Formula, Case, Functional, Remark, Result
bare (100)-oriented germanium surface with asymmetric dimers in a primitive (2×2) pattern, "N atom (in C6H18N3Sn; bonded to 2 C and Sn) of reacted Sn(NMe2)4 (split into C6H18N3Sn (on Ge) and C2H6N (on Ge)), adsorption density 0.78 nm⁻²", HSE06 ΔSCF on r2SCAN+rVV10 geometries, not checked against measurements; other products may be lower, core-level N 1s binding-energy shift (relative to N bonded to 2 C and Sn in gaseous Sn(NMe2)4) -0.84 eV
amorphous Ga2O3, "O atom (bonded to 3 Ga; to 4 Ga without the defect; 2.61 Å from the defect) at interstitial H (charge -1; as H on metal; nearest metals Ga at 1.5 Å, Ga at 2.5 Å, Ga at 2.8 Å, Ga at 3.0 Å and Ga at 3.2 Å)", HSE06 on r2SCAN geometries, such values missed their lab check; a learned potential made the glass; usually not the lowest form at this charge; includes a lasting rearrangement of the glass, quadrupole coupling C_Q of ¹⁷O 5.30 MHz